DFT results

monoclinic HfO$_2$ (P2$_1$/c), H$_{\mathrm{i}}$-F$_{\mathrm{i}}$ associate, total magnetic moment 1 μB for q = +1 and 0 μB for q = 0; HISS (remark: such values missed their lab check); FWHM at 0 K of the luminescence from electron capture by a centre of charge +1 0.61 eV
Al(N(CH$_3$)$_2$)2* dissociation to Al(N(CH$_3$)$_2$)* + N(CH$_3$)$_2$* on the mixed Al/Ir termination of IrAl(110); r2SCAN+rVV10//rev-vdW-DF2 (remark: this method puts whole depositions too far uphill); energy of reaction with all species adsorbed separately 0.43 eV
TiSi$_2$ (Fddd), Mg$_{\mathrm{Si}}$, axes labelled so that c > b > a; PBEsol + defect scattering theory (remark: not checked against measurements); average residual resistivity per at.% over crystal directions, dilute limit 13.2 μΩ cm per at.%
the reaction cyclo[CH2CH2CH2CH2CH]* → cyclo[CH2CH2CH2CHCH]* + H* on Co/Si-terminated CoSi2(110); harmonic transition-state theory on RPBE//rev-vdW-DF2; log₁₀ of the forward rate constant k$_f$ (s⁻¹) at 200 °C 7.0; log₁₀ of the forward rate constant k$_f$ (s⁻¹) at 300 °C 8.1; log₁₀ of the forward rate constant k$_f$ (s⁻¹) at 400 °C 8.9; log10 of the site-normalized backward rate constant in s⁻¹ at unit coverages, 300 °C 6.5